Computed values

Compound & Space group & Theory & Remark & Excess enthalpy over a mechanical mixture of C2 SeS$_2$ and C2 NbS$_2$ [meV atom⁻¹] \\
\hline
NbSe$_3$S$_8$ & C2 & r²SCAN+D3(BJ) & doubtful: the cell and its end members may not have kept one structure & 231.3 \\